Computed values

Li₆LaGe₂ (No. 166), spin-unpolarized by r2SCAN+rVV10 -> V/N 21 Å3/atom